Simulation summary

ReO3 deposited on diamond(111); DFT-r2SCAN; interfacial energy 1.86 J/m²
Fm-3m HfO2(111) on Imma Zn2SnO4(101) [spinel (111)]; r2SCAN+rVV10 with HSE06 band edges; VBO (HfO2 relative to Zn2SnO4) -2.44 eV; CBO (HfO2 relative to Zn2SnO4) 0.17 eV
NbRu in contact with amorphous HfO2; DFT-r2SCAN (remark: a learned potential made the glass); work function Φ of the detached electrode 3.895 eV; unrelaxed interfacial separation energy per unit area 2.703 J/m²
Au(001) on top of orthorhombic perovskite-type LaGaO3(120); r2SCAN+rVV10 with HSE06 band edges; Schottky barrier to the conduction band 2.95 eV